First-principles data

Compound  Space group  Method  Magnetocrystalline anisotropy K [MJ/m³]  MCA energy [meV per magnetic atom]
triclinic C16H20MnN6O8  P-1, #2  r²SCAN + SOC  0.0038  0.010
orthorhombic V5Al  Cmmm, #65  r²SCAN + SOC  0.021  0.0036